Simulation summary

crystal, symmetry, method, remark, result
Mg2Pd3Au2, C2/m, r²SCAN, -, volume-normalised absorption cross-section of a small spherical particle in water over 400–700 nm 22 μm²/μm³; volume-normalised absorption cross-section of a small spherical particle in water over 700–1350 nm 5.7 μm²/μm³
monoclinic PdAuTeO6, "C2/c, monoclinic", r²SCAN, -, hole mass along an axis tilted 4° from [10−1] 1.9 m_e; hole effective mass along b 2.7 m_e; hole mass along an axis tilted 30° from [101] 3.1 m_e
monoclinic Cs2PrNdS4, "P2/m, monoclinic", r²SCAN+rVV10, -, electron effective mass at 2° from c* 0.62 m_e; conduction-band effective mass normal to that direction 0.47 m_e
triclinic C22H4F10N4O2, "P-1, triclinic", HSE, -, computed bandgap 3.08 eV
tetragonal YCrAl5, "P4/mmm, tetragonal", r²SCAN, -, d ln M/d ln V 0.95; modulus of hydrostatic compression 81.2 GPa
Y2ZnRhO6, P21/c, r²SCAN shifted to the HSE06 gap, -, refractive index extrapolated to infinite wavelength 2.65; high-frequency dielectric constant ε_∞ 7.04; n at 589 nm 2.03; Δn (long-wavelength limit) 0.346; birefringence Δn at 589 nm 1.545; direct absorption edge (α = 1 μm⁻¹) 1.59 eV
triclinic LiV3O6, "P1, triclinic", r²SCAN+U shifted to the HSE06 gap, -, 589 nm refractive index along an indicatrix axis inclined at 20° to b 2.55; n at 589 nm along the indicatrix axis 60° from the crystallographic c axis 2.76; n(589 nm) at 29° from the a axis 3.21
monoclinic Dy2Fe12P7, "Pm, monoclinic", r²SCAN, -, ΔE_f -0.57 eV atom⁻¹
ScTa2Fe3, P4/mmm, r²SCAN, -, CIE L* 77; a* 0.00; yellowness (b*) -1; C* (CIELAB color) 1
beta-USi2, "P6/mmm, hexagonal", r²SCAN, -, bulk modulus B 104 GPa
tetragonal Zr5Rh, "P4/mmm, tetragonal", r²SCAN, "metallic, and in good metals electrons carry most of the heat", Pugh's ratio B/G 2.50; longitudinal acoustic velocity 4.79 km s⁻¹; shear sound velocity 2.44 km s⁻¹; Debye sound velocity v_D 2.74 km s⁻¹; θ_D 294 K; amorphous limit of the lattice thermal conductivity 0.70 W m-1 K-1
Ru2SnP, Pmmn, r²SCAN, -, mean Bader atomic volume of ruthenium 16.1 Å³; mean Bader atomic volume of tin 19.5 Å³; mean Bader atomic volume of phosphorus 12.9 Å³